First-principles data

Formula	Space group	Theory	Effective paramagnetic moment μ_eff of the isolated f-electron ion at 300 K [μB]
CeNb₂O₆	Cmmm, orthorhombic	the free ion's multiplets	2.6